| compound | symmetry | system | functional | remark | result |
|---|---|---|---|---|---|
| Mg2VO4 | Fd-3m | Mn substituting for Mg, 1 in 8 | DFT (PBEsol) | - | mean density of states in a window of roughly ±0.4 eV centred on E_F 0.372 states/eV per atom; spin polarization near the Fermi level 86.78 %; net spin magnetization integrated over the cell 9 μ_B; maximum spin magnetic moment on a single atom 3.837 μ_B |
| Ni4AlGe (nickel aluminum germanide) | Pmc21 | neutral point defect Va(Ni) (next to 3 Al, 2 Ge and 8 Ni), 24-atom cell | HISS | - | mean density of states in a window of roughly ±0.4 eV centred on E_F 0.276 states/eV per atom |
| Fe9CoPt2 | P4/mmm | Zn substituting for Fe (site 1 of 4), 1 in 18 | r2SCAN meta-GGA | - | mean density of states in a window of roughly ±0.4 eV centred on E_F 0.537 states/eV per atom; spin polarization near the Fermi level -50.34 %; net spin magnetization integrated over the cell 54.19 μ_B; maximum spin magnetic moment on a single atom 3.101 μ_B |
| Ru2Al3 | I4/mmm | - | DFT (PBEsol) | - | mean density of states in a window of roughly ±0.4 eV centred on E_F 0.353 states/eV per atom |
| CuAl2-type FeGe2 | - | point defect Rh(Fe), 1 in 8 | r2SCAN meta-GGA | - | mean density of states in a window of roughly ±0.4 eV centred on E_F 0.426 states/eV per atom; spin polarization near the Fermi level -17.82 %; net spin magnetization integrated over the cell 10.29 μ_B; maximum spin magnetic moment on a single atom 1.891 μ_B |
| U2Fe2Sn | P4/mbm | In substituting for Sn, 25% In | r2SCAN meta-GGA | doubtful: the average over energy may be far from the value at the Fermi level itself, and can even change the other way | mean density of states in a window of roughly ±0.4 eV centred on E_F 1.166 states/eV per atom |
| CuAuAgIn2Sn | Pmm2 | - | r2SCAN+SOC | - | mean density of states in a window of roughly ±0.4 eV centred on E_F 0.341 states/eV per atom |
| BaAu8Cu4 intermetallic | C2/m | - | r2SCAN-L | doubtful | mean density of states in a window of roughly ±0.4 eV centred on E_F 0.255 states/eV per atom |